With DFT-r2SCAN, we obtain for TcBaH9 (P63/mmc) a Vzz at the Ba nucleus of -2.97 ×10²¹ V/m², a ηQ(Ba) of 0.00, an unsigned quadrupole coupling constant (QCC) of Ba of 16.9 MHz, a highest NQR transition frequency for Ba of 8.47 MHz, a Vzz at the Tc nucleus of 1.59 ×10²¹ V/m² and a ηQ(Tc) of 0.00.

With r²SCAN+rVV10, we obtain for SbCl2F5 (P-1) a Vzz at the Sb nucleus of 35.8 ×10²¹ V/m², a ηQ(Sb) of 0.07, an unsigned quadrupole coupling constant (QCC) of Sb of 470 MHz, a highest NQR transition frequency for Sb of 141 MHz, a Vzz at the Cl nucleus of 56.0 ×10²¹ V/m² and a ηQ(Cl) of 0.02.

Calculations on Pa2TlK3Se6 (C2/m) with r²SCAN+rVV10 yield a Vzz at the Tl nucleus of 10.4 ×10²¹ V/m² and a ηQ(Tl) of 0.43.

Calculations on V12Rh3Ga (Pmmm) with DFT-r2SCAN yield a Vzz at the Ga nucleus of -0.39 ×10²¹ V/m², a ηQ(Ga) of 0.75, an unsigned quadrupole coupling constant (QCC) of Ga of 1.63 MHz and a highest NQR transition frequency for Ga of 0.888 MHz.

Calculations on EuN2H6Br2 (C2/m) with r²SCAN+rVV10 yield a Vzz at the Eu nucleus of -16.7 ×10²¹ V/m², a ηQ(Eu) of 0.27, an unsigned quadrupole coupling constant (QCC) of Eu of 364 MHz, a highest NQR transition frequency for Eu of 108 MHz, a Vzz at the N nucleus of -7.11 ×10²¹ V/m² and a ηQ(N) of 0.03.

With r²SCAN+rVV10, we obtain for Rb2(OH)Br (P21/m) a Vzz at the O nucleus of 14.4 ×10²¹ V/m², a ηQ(O) of 0.06, an unsigned quadrupole coupling constant (QCC) of O of 8.89 MHz, a highest NQR transition frequency for O of 2.67 MHz, a Vzz at the H nucleus of 4.58 ×10²¹ V/m² and a ηQ(H) of 0.00.

With DFT-r2SCAN, we obtain for Ba2GeSi3 (Fmmm) a Vzz at the Ge nucleus of -12.0 ×10²¹ V/m², a ηQ(Ge) of 0.39, an unsigned quadrupole coupling constant (QCC) of Ge of 56.7 MHz and a highest NQR transition frequency for Ge of 9.32 MHz.

Calculations on SnTh3C (Cmcm) with DFT-r2SCAN yield a Vzz at the Sn nucleus of -6.29 ×10²¹ V/m², a ηQ(Sn) of 0.24, a Vzz at the C nucleus of -0.44 ×10²¹ V/m² and a ηQ(C) of 0.78.

With DFT-r2SCAN, we obtain for VMnFe14 (Cmmm) a Vzz at the V nucleus of 0.44 ×10²¹ V/m², a ηQ(V) of 0.91, an unsigned quadrupole coupling constant (QCC) of V of 0.557 MHz, a highest NQR transition frequency for V of 0.109 MHz, a Vzz at the Mn nucleus of 2.02 ×10²¹ V/m² and a ηQ(Mn) of 0.87.

With DFT-r2SCAN, we obtain for AlGa2Y (Cmcm) a Vzz at the Y nucleus of -3.05 ×10²¹ V/m², a ηQ(Y) of 0.85, a Vzz at the Ga nucleus of 4.72 ×10²¹ V/m², a ηQ(Ga) of 0.33, an unsigned quadrupole coupling constant (QCC) of Ga of 19.5 MHz and a highest NQR transition frequency for Ga of 9.92 MHz.

With DFT-r2SCAN, we obtain for PtCuAl3 (P21/m) a Vzz at the Cu nucleus of -1.14 ×10²¹ V/m², a ηQ(Cu) of 0.42, an unsigned quadrupole coupling constant (QCC) of Cu of 6.05 MHz and a highest NQR transition frequency for Cu of 3.12 MHz.

Calculations on AlGa2Zr (P4/mmm) with DFT-r2SCAN yield a Vzz at the Ga nucleus of 6.92 ×10²¹ V/m², a ηQ(Ga) of 0.41, an unsigned quadrupole coupling constant (QCC) of Ga of 28.6 MHz, a highest NQR transition frequency for Ga of 14.7 MHz, a Vzz at the Al nucleus of 2.37 ×10²¹ V/m² and a ηQ(Al) of 0.00.

Calculations on ZnMoTiHf (P4mm) with DFT-r2SCAN yield a Vzz at the Zn nucleus of -2.61 ×10²¹ V/m², a ηQ(Zn) of 0.00, an unsigned quadrupole coupling constant (QCC) of Zn of 7.71 MHz and a highest NQR transition frequency for Zn of 2.31 MHz.

With DFT-r2SCAN, we obtain for CuNiLaSi2 (I-4m2) a Vzz at the Si nucleus of 2.61 ×10²¹ V/m² and a ηQ(Si) of 0.35.

Calculations on Ba6As2ON (P21/c) with r²SCAN+rVV10 yield a Vzz at the As nucleus of 3.09 ×10²¹ V/m², a ηQ(As) of 0.70, an unsigned quadrupole coupling constant (QCC) of As of 23.2 MHz, a highest NQR transition frequency for As of 12.5 MHz, a Vzz at the O nucleus of 0.35 ×10²¹ V/m² and a ηQ(O) of 0.47.

Calculations on NaLiF2 (R-3m) with DFT-r2SCAN yield a Vzz at the Na nucleus of -0.87 ×10²¹ V/m², a ηQ(Na) of 0.00, an unsigned quadrupole coupling constant (QCC) of Na of 2.19 MHz, a highest NQR transition frequency for Na of 1.09 MHz, a Vzz at the Li nucleus of 0.085 ×10²¹ V/m² and a ηQ(Li) of 0.00.